DFT results

Formula & Method & Result \\
\hline
Cu overlayer formed on Pd(100) at T = 250 K and F = 0.002 ML s⁻¹ & VASP (PBE) & total barrier for downward step crossing 0.515 eV; decimal logarithm of the island density per square centimetre 13.47; fraction of the seed layer still exposed at 1 ML 12.4 %; fraction of atoms that exchange places with seed atoms 0.0 % \\
Au overlayer formed on Pd(100) at T = 320 K and F = 0.05 ML s⁻¹ & PBE & total barrier for downward step crossing 0.502 eV \\